Calculated properties

When substitutional O on the N site in WC-type TaN is calculated with DFT-PBEsol (remark: a doubtful electronic state; not checked against measurements), the formation energy relative to the unstrained crystal at -1.5% hydrostatic volume strain is 8 meV, the formation energy relative to the unstrained crystal at +1.5% hydrostatic volume strain is -10 meV, the formation energy shift under -2% in-plane biaxial strain on (001) is -45 meV, the formation energy shift under +2% in-plane biaxial strain on (001) is 17 meV, the ΔE_f at -1% strain under uniaxial stress along [100] is -3 meV and the ΔE_f at +1% strain under uniaxial stress along [100] is 9 meV.
We ran DFT-HSE06 on substitutional Sb on the Si site in alpha-quartz SiO2 (lowest-energy configuration for each charge state) (remark: not checked against measurements) and found that its shift of the defect formation energy on -1.5% hydrostatic volume change, q = -1, Fermi level pinned at the valence band maximum is 91 meV, its shift of the defect formation energy on +1.5% hydrostatic volume change, q = -1, Fermi level pinned at the valence band maximum is -88 meV, its ΔE_form (-2% biaxial strain, (001) plane, q = -1, E_F at VBM) is 157 meV, its ΔE_form (+2% biaxial strain, (001) plane, q = -1, E_F at VBM) is -155 meV, its ΔE_form (-1% strain, uniaxial stress ∥ [100], q = -1, E_F at VBM, most stable orientation) is 31 meV and its ΔE_form (+1% strain, uniaxial stress ∥ [100], q = -1, E_F at VBM, most stable orientation) is -54 meV.
We ran DFT-HSE06 on interstitial O next to interstitial O in beta-Ga2O3 (C2/m) (in its lowest form at each charge) (remark: not checked against measurements) and found that its shift of the defect formation energy on -1.5% hydrostatic volume change, q = +2, Fermi level pinned at the valence band maximum is 272 meV, its shift of the defect formation energy on +1.5% hydrostatic volume change, q = +2, Fermi level pinned at the valence band maximum is -266 meV, its ΔE_form (-2% biaxial strain, (001) plane, q = +2, E_F at VBM) is 435 meV, its ΔE_form (+2% biaxial strain, (001) plane, q = +2, E_F at VBM) is -224 meV, its formation energy change ΔE_form at the VBM for defect charge +2 (uniaxial stress ∥ [100], -1% strain) is 0 meV and its formation energy change ΔE_form at the VBM for defect charge +2 (uniaxial stress ∥ [100], +1% strain) is 4 meV.
We ran DFT-HSE06 on substitutional N on the C site paired with a F interstitial in 4H-SiC (lowest-energy configuration for each charge state) (remark: not checked against measurements) and found that its change in defect formation energy at -1.5% volumetric strain under hydrostatic deformation, charge state 0 is 127 meV, its change in defect formation energy at +1.5% volumetric strain under hydrostatic deformation, charge state 0 is -122 meV, its change in defect formation energy at -2% biaxial strain in the (001) plane for charge state 0 is 311 meV, its change in defect formation energy at +2% biaxial strain in the (001) plane for charge state 0 is -314 meV, its formation energy at -1% strain under [100] uniaxial stress relative to the unstrained crystal, charge state 0, energetically most favourable orientation is 58 meV and its formation energy at +1% strain under [100] uniaxial stress relative to the unstrained crystal, charge state 0, energetically most favourable orientation is -67 meV.
We ran DFT-HSE06 on substitutional F on the O site paired with substitutional N on the O site in monoclinic ZrO2 (P2_1/c, No. 14) (lowest-energy configuration for each charge state) (remark: the supercell may bias an open shell's anisotropy; unreliable, as a carrier is only weakly bound; not checked against measurements) and found that its shift of the defect formation energy on -1.5% hydrostatic volume change, q = -1, Fermi level pinned at the valence band maximum is 83 meV, its shift of the defect formation energy on +1.5% hydrostatic volume change, q = -1, Fermi level pinned at the valence band maximum is -57 meV, its ΔE_form (-2% biaxial strain, (001) plane, q = -1, E_F at VBM) is 232 meV, its ΔE_form (+2% biaxial strain, (001) plane, q = -1, E_F at VBM) is -168 meV, its formation energy change ΔE_form at the VBM for defect charge -1 (uniaxial stress ∥ [100], -1% strain) is 74 meV and its formation energy change ΔE_form at the VBM for defect charge -1 (uniaxial stress ∥ [100], +1% strain) is -72 meV.
We ran DFT-HSE06 on substitutional Ge on the Ga site paired with a H interstitial in hexagonal GaN (lowest-energy configuration for each charge state) (remark: the pair may not be bound; not checked against measurements) and found that its shift of the defect formation energy on -1.5% hydrostatic volume change, q = +2, Fermi level pinned at the valence band maximum is 125 meV, its shift of the defect formation energy on +1.5% hydrostatic volume change, q = +2, Fermi level pinned at the valence band maximum is -122 meV, its ΔE_form (-2% biaxial strain, (001) plane, q = +2, E_F at VBM) is 320 meV, its ΔE_form (+2% biaxial strain, (001) plane, q = +2, E_F at VBM) is -19 meV, its ΔE_form (-1% strain, uniaxial stress ∥ [100], q = +2, E_F at VBM, most stable orientation) is 126 meV and its ΔE_form (+1% strain, uniaxial stress ∥ [100], q = +2, E_F at VBM, most stable orientation) is 20 meV.
We ran DFT-HSE06 on substitutional Y on the Al site in alpha-Al2O3 (R-3c, No. 167) (lowest-energy configuration for each charge state) (remark: the supercell may bias an open shell's anisotropy; not checked against measurements) and found that its shift of the defect formation energy on -1.5% hydrostatic volume change, q = +1, Fermi level pinned at the valence band maximum is 345 meV, its shift of the defect formation energy on +1.5% hydrostatic volume change, q = +1, Fermi level pinned at the valence band maximum is -340 meV, its ΔE_form (-2% biaxial strain, (001) plane, q = +1, E_F at VBM) is 896 meV, its ΔE_form (+2% biaxial strain, (001) plane, q = +1, E_F at VBM) is -723 meV, its ΔE_form (-1% strain, uniaxial stress ∥ [100], q = +1, E_F at VBM, most stable orientation) is 133 meV and its ΔE_form (+1% strain, uniaxial stress ∥ [100], q = +1, E_F at VBM, most stable orientation) is -142 meV.
We ran DFT-HSE06 on substitutional Ca on the Al site in 2H-AlN (lowest-energy configuration for each charge state) (remark: not checked against measurements) and found that its shift of the defect formation energy on -1.5% hydrostatic volume change, q = +1, Fermi level pinned at the valence band maximum is 249 meV, its shift of the defect formation energy on +1.5% hydrostatic volume change, q = +1, Fermi level pinned at the valence band maximum is -245 meV, its ΔE_form (-2% biaxial strain, (001) plane, q = +1, E_F at VBM) is 330 meV, its ΔE_form (+2% biaxial strain, (001) plane, q = +1, E_F at VBM) is -375 meV, its ΔE_form (-1% strain, uniaxial stress ∥ [100], q = +1, E_F at VBM, most stable orientation) is 53 meV and its ΔE_form (+1% strain, uniaxial stress ∥ [100], q = +1, E_F at VBM, most stable orientation) is -66 meV.
When substitutional Co on the Al site in L12 Al3Sc (Pm-3m, No. 221) is calculated with DFT-PBEsol (remark: not checked against measurements), the formation energy relative to the unstrained crystal at -1.5% hydrostatic volume strain is -58 meV, the formation energy relative to the unstrained crystal at +1.5% hydrostatic volume strain is 57 meV, the E_f(ε) − E_f(0) for biaxial strain ε = -2% in the (001) plane, most favorable orientation is -154 meV, the E_f(ε) − E_f(0) for biaxial strain ε = +2% in the (001) plane, most favorable orientation is 65 meV, the E_form(ε = -1%) − E_form(ε = 0), uniaxial σ ∥ [100], lowest-energy orientation is -43 meV and the E_form(ε = +1%) − E_form(ε = 0), uniaxial σ ∥ [100], lowest-energy orientation is 15 meV.
We ran DFT-PBEsol on substitutional Ga in W (Im-3m, No. 229) (remark: this method missed its lab check) and found that its formation energy relative to the unstrained crystal at -1.5% hydrostatic volume strain is -43 meV, its formation energy relative to the unstrained crystal at +1.5% hydrostatic volume strain is 34 meV, its formation energy shift under -2% in-plane biaxial strain on (110) is -98 meV, its formation energy shift under +2% in-plane biaxial strain on (110) is 23 meV, its ΔE_f at -1% strain under uniaxial stress along [100] is -21 meV and its ΔE_f at +1% strain under uniaxial stress along [100] is 3 meV.
We ran DFT-HSE06 on substitutional Si on the Hf site paired with a native O interstitial in monoclinic HfO2 (P2_1/c, No. 14) (lowest-energy configuration for each charge state) (remark: not checked against measurements) and found that its shift of the defect formation energy on -1.5% hydrostatic volume change, q = -2, Fermi level pinned at the valence band maximum is -31 meV, its shift of the defect formation energy on +1.5% hydrostatic volume change, q = -2, Fermi level pinned at the valence band maximum is 56 meV, its ΔE_form (-2% biaxial strain, (001) plane, q = -2, E_F at VBM) is -22 meV, its ΔE_form (+2% biaxial strain, (001) plane, q = -2, E_F at VBM) is -7 meV, its formation energy change ΔE_form at the VBM for defect charge -2 (uniaxial stress ∥ [100], -1% strain) is 22 meV and its formation energy change ΔE_form at the VBM for defect charge -2 (uniaxial stress ∥ [100], +1% strain) is -25 meV.
When substitutional Sb on the Zn site in B4 ZnO (lowest-energy configuration for each charge state) is calculated with DFT-HSE06 (remark: not checked against measurements), the shift of the defect formation energy on -1.5% hydrostatic volume change, q = +1, Fermi level pinned at the valence band maximum is 157 meV, the shift of the defect formation energy on +1.5% hydrostatic volume change, q = +1, Fermi level pinned at the valence band maximum is -155 meV, the ΔE_form (-1% strain, uniaxial stress ∥ [100], q = +1, E_F at VBM, most stable orientation) is 29 meV and the ΔE_form (+1% strain, uniaxial stress ∥ [100], q = +1, E_F at VBM, most stable orientation) is -49 meV.
We ran DFT-HSE06 on a F interstitial paired with an O interstitial in Si-I (lowest-energy configuration for each charge state) and found that its shift of the defect formation energy on -1.5% hydrostatic volume change, q = +1, Fermi level pinned at the valence band maximum is 199 meV, its shift of the defect formation energy on +1.5% hydrostatic volume change, q = +1, Fermi level pinned at the valence band maximum is -197 meV, its E_f(ε) − E_f(0) for charge state q = +1 with E_F at the VBM, biaxial strain ε = -2% in the (001) plane, most favorable orientation is 408 meV, its E_f(ε) − E_f(0) for charge state q = +1 with E_F at the VBM, biaxial strain ε = +2% in the (001) plane, most favorable orientation is -179 meV, its ΔE_form (-1% strain, uniaxial stress ∥ [110], q = +1, E_F at VBM, most stable orientation) is 78 meV and its ΔE_form (+1% strain, uniaxial stress ∥ [110], q = +1, E_F at VBM, most stable orientation) is -104 meV.
We ran DFT-HSE06 on substitutional Pt on the Hf site in Hf1 O4 Zr1 (Pc, No. 7) (ordered alloy, ground-state structure in each charge state) (remark: the supercell may bias an open shell's anisotropy; not checked against measurements) and found that its shift of the defect formation energy on -1.5% hydrostatic volume change, q = -1, Fermi level pinned at the valence band maximum is 32 meV, its shift of the defect formation energy on +1.5% hydrostatic volume change, q = -1, Fermi level pinned at the valence band maximum is -32 meV, its ΔE_form (-2% biaxial strain, (001) plane, q = -1, E_F at VBM) is -88 meV, its ΔE_form (+2% biaxial strain, (001) plane, q = -1, E_F at VBM) is 30 meV, its formation energy change ΔE_form at the VBM for defect charge -1 (uniaxial stress ∥ [100], -1% strain) is -11 meV and its formation energy change ΔE_form at the VBM for defect charge -1 (uniaxial stress ∥ [100], +1% strain) is 5 meV.
When substitutional Cr in body-centered cubic Ta is calculated with DFT-PBEsol (remark: this method missed its lab check), the formation energy relative to the unstrained crystal at -1.5% hydrostatic volume strain is -120 meV, the formation energy relative to the unstrained crystal at +1.5% hydrostatic volume strain is 115 meV, the formation energy shift under -2% in-plane biaxial strain on (110) is -178 meV, the formation energy shift under +2% in-plane biaxial strain on (110) is 123 meV, the ΔE_f at -1% strain under uniaxial stress along [100] is -21 meV and the ΔE_f at +1% strain under uniaxial stress along [100] is 20 meV.
We ran RPBE on substitutional Al in fcc Ni (remark: this method missed its lab check) and found that its formation energy relative to the unstrained crystal at -1.5% hydrostatic volume strain is 28 meV, its formation energy relative to the unstrained crystal at +1.5% hydrostatic volume strain is -28 meV, its formation energy shift under -2% in-plane biaxial strain on (111) is 55 meV, its formation energy shift under +2% in-plane biaxial strain on (111) is -51 meV, its ΔE_f at -1% strain under uniaxial stress along [100] is 5 meV and its ΔE_f at +1% strain under uniaxial stress along [100] is -6 meV.
When Cd on Ru's site in B2 RuAl (Pm-3m) is calculated with DFT-PBEsol (remark: not checked against measurements), the formation energy relative to the unstrained crystal at -1.5% hydrostatic volume strain is 124 meV, the formation energy relative to the unstrained crystal at +1.5% hydrostatic volume strain is -124 meV, the formation energy shift under -2% in-plane biaxial strain on (001) is 177 meV, the formation energy shift under +2% in-plane biaxial strain on (001) is -163 meV, the ΔE_f at -1% strain under uniaxial stress along [100] is 30 meV and the ΔE_f at +1% strain under uniaxial stress along [100] is -29 meV.
We ran DFT-HSE06 on substitutional Os on the Ga site in Ga1 In1 O4 Zn1 (P2/m, No. 10) (ordered cation arrangement, most stable geometry at each charge q) (remark: the supercell may bias an open shell's anisotropy; not checked against measurements) and found that its shift of the defect formation energy on -1.5% hydrostatic volume change, q = +3, Fermi level pinned at the valence band maximum is 255 meV, its shift of the defect formation energy on +1.5% hydrostatic volume change, q = +3, Fermi level pinned at the valence band maximum is -251 meV, its ΔE_form (-2% biaxial strain, (001) plane, q = +3, E_F at VBM) is -96 meV, its ΔE_form (+2% biaxial strain, (001) plane, q = +3, E_F at VBM) is 40 meV, its formation energy change ΔE_form at the VBM for defect charge +3 (uniaxial stress ∥ [100], -1% strain) is 19 meV and its formation energy change ΔE_form at the VBM for defect charge +3 (uniaxial stress ∥ [100], +1% strain) is -24 meV.
We ran DFT-PBEsol on substitutional Ir in hcp Ru (P6_3/mmc, No. 194) (remark: this method missed its lab check) and found that its formation energy relative to the unstrained crystal at -1.5% hydrostatic volume strain is 23 meV, its formation energy relative to the unstrained crystal at +1.5% hydrostatic volume strain is -20 meV, its formation energy shift under -2% in-plane biaxial strain on (001) is 43 meV, its formation energy shift under +2% in-plane biaxial strain on (001) is -28 meV, its ΔE_f at -1% strain under uniaxial stress along [100] is 7 meV and its ΔE_f at +1% strain under uniaxial stress along [100] is -6 meV.
We ran DFT-HSE06 on substitutional Zr on the Sc site in cubic Sc2O3 (Ia-3, No. 206) (lowest-energy configuration for each charge state) (remark: not checked against measurements) and found that its shift of the defect formation energy on -1.5% hydrostatic volume change, q = +1, Fermi level pinned at the valence band maximum is 31 meV, its shift of the defect formation energy on +1.5% hydrostatic volume change, q = +1, Fermi level pinned at the valence band maximum is -28 meV, its E_f(ε) − E_f(0) for charge state q = +1 with E_F at the VBM, biaxial strain ε = -2% in the (001) plane, most favorable orientation is 110 meV, its E_f(ε) − E_f(0) for charge state q = +1 with E_F at the VBM, biaxial strain ε = +2% in the (001) plane, most favorable orientation is 43 meV, its ΔE_form (-1% strain, uniaxial stress ∥ [110], q = +1, E_F at VBM, most stable orientation) is 22 meV and its ΔE_form (+1% strain, uniaxial stress ∥ [110], q = +1, E_F at VBM, most stable orientation) is 8 meV.
We ran DFT-PBEsol on substitutional N on the Si site in Ni1 Si2 (Fm-3m, No. 225) (remark: not checked against measurements) and found that its formation energy relative to the unstrained crystal at -1.5% hydrostatic volume strain is -123 meV, its formation energy relative to the unstrained crystal at +1.5% hydrostatic volume strain is 118 meV, its formation energy shift under -2% in-plane biaxial strain on (001) is -103 meV, its formation energy shift under +2% in-plane biaxial strain on (001) is 69 meV, its ΔE_f at -1% strain under uniaxial stress along [100] is -14 meV and its ΔE_f at +1% strain under uniaxial stress along [100] is 13 meV.
When substitutional Cr in fcc Cu is calculated with DFT-PBEsol (remark: this method missed its lab check), the formation energy relative to the unstrained crystal at -1.5% hydrostatic volume strain is 45 meV, the formation energy relative to the unstrained crystal at +1.5% hydrostatic volume strain is -44 meV, the formation energy shift under -2% in-plane biaxial strain on (111) is 76 meV, the formation energy shift under +2% in-plane biaxial strain on (111) is -71 meV, the ΔE_f at -1% strain under uniaxial stress along [100] is 5 meV and the ΔE_f at +1% strain under uniaxial stress along [100] is -6 meV.
We ran DFT-HSE06 on substitutional Y on the Si site in beta-Si3N4 (lowest-energy configuration for each charge state) (remark: the supercell may bias an open shell's anisotropy; not checked against measurements) and found that its shift of the defect formation energy on -1.5% hydrostatic volume change, q = +1, Fermi level pinned at the valence band maximum is 184 meV, its shift of the defect formation energy on +1.5% hydrostatic volume change, q = +1, Fermi level pinned at the valence band maximum is -204 meV, its ΔE_form (-2% biaxial strain, (001) plane, q = +1, E_F at VBM) is 594 meV, its ΔE_form (+2% biaxial strain, (001) plane, q = +1, E_F at VBM) is -770 meV, its ΔE_form (-1% strain, uniaxial stress ∥ [100], q = +1, E_F at VBM, most stable orientation) is -79 meV and its ΔE_form (+1% strain, uniaxial stress ∥ [100], q = +1, E_F at VBM, most stable orientation) is -262 meV.
When an As-on-B antisite defect paired with a H interstitial in cubic BAs (F-43m, No. 216) (lowest-energy configuration for each charge state) is calculated with DFT-HSE06 (remark: not checked against measurements), the change in defect formation energy at -1.5% volumetric strain under hydrostatic deformation, charge state 0 is 273 meV, the change in defect formation energy at +1.5% volumetric strain under hydrostatic deformation, charge state 0 is -268 meV, the formation energy shift for q = 0 under -2% in-plane biaxial strain on (001), energetically preferred orientation is 527 meV, the formation energy shift for q = 0 under +2% in-plane biaxial strain on (001), energetically preferred orientation is -572 meV, the formation energy at -1% strain under [110] uniaxial stress relative to the unstrained crystal, charge state 0, energetically most favourable orientation is 113 meV and the formation energy at +1% strain under [110] uniaxial stress relative to the unstrained crystal, charge state 0, energetically most favourable orientation is -157 meV.